First-principles data

- CuAg₃V₄O₁₂ (Immm), -3% (001) biaxial strain: CHGNet 0.3.0 (machine-learned potential) total energy per atom referenced to zero strain 21.53 meV atom⁻¹, ⟨σ∥⟩ (tension positive) -7.993 GPa
- C₁₆H₃₀Si₂ (P1̄), at 0.5 GPa: rVV10 (remark: without LO-TO splitting) highest phonon wavenumber at q = 0 (without LO–TO splitting) 3051 cm⁻¹
- Ti₂WMn₃ (P4/mmm): GGA-PBEsol electronic DOS in a window of about ±0.2 eV centered on the Fermi energy 0.654 states/eV per atom, spin polarization P close to the Fermi level -21.15 %, shear modulus (VRH average) 99.78 GPa, polycrystalline Young's modulus (Hill) 261.6 GPa, C11 440.2 GPa, C12 142.0 GPa
- W₃Ge (Pm3̄n): r²SCAN lattice parameter a 4.969 Å, ρ 16.89 g/cm^3, ⟨dNN⟩ 2.558 Å